First-principles data

Formula; Space group; System; Method; Energy of hydrolysis to H2Te [eV per H₂O]
La3 Sr1 Te4; R-3m; anion: Te; r²SCAN+rVV10; 0.12